Simulation summary

vdW-DF2 gives the (100) surface of Ti2VSi2 (space group P4/mbm) (9.6 Å film) an electronic density of states near the Fermi level (within about 0.2 eV) of 0.923 states/eV per atom, a degree of spin polarisation around EF of -3.32 % and a maximum spin magnetic moment on a single atom of 0.641 Bohr magnetons.
PET-OMat-S+D3(BJ) (machine-learned potential) gives a rhenium-for-indium substitution (site 2 of 2) in ε-indium monoselenide (space group P-6m2, No. 187) (site fraction 1/16) a ΔE_sub of 3.65 eV.
rMS-RPBEl gives a neutral vacant vanadium site (site 3 of 5) in orthorhombic V12Al3Ge (space group Pmmm, No. 47) (32-atom supercell, elemental reference states) (remark: doubtful: it includes the strain energy of another functional's geometry) a defect formation energy of 2.50 eV.
HSE06 gives tetragonal RhPt2Zn3 (space group P4/mmm, No. 123) an electronic density of states near the Fermi level (within about 0.2 eV) of 0.145 states/eV per atom.